First-principles data

the gas-phase protolysis SiH2Cl2 + CH3CH(CH3)OH → SiH2ClOCH(CH3)2 + HCl; CCSD(T)//ωB97X-D3(BJ) (remark: the same calculation in ωB97M-V missed its lab check on activation energies); activation enthalpy at 298 K relative to the separated reactants on the singlet surface 30.7 kJ mol⁻¹
Mo(110) (clean surface), surface Mo atom (bonded to 10 Mo, and to 2 C and Ru of the adsorbate; 0.1 Å below the adsorbate-free surface's top heavy atom) beside the adsorbed product of the step Ru(dmbd)(CO)3 → Ru(dmbd)(CO)2* + CO* (dmbd = 2,3-dimethylbutadiene), areal coverage of 0.89 per square nanometer; r2SCAN on r2SCAN+rVV10 geometries (remark: the product may have lower forms); Mo Bader charge (ground state) 0.35 e; Bader charge of Mo with the core hole (hole charge included) -0.12 e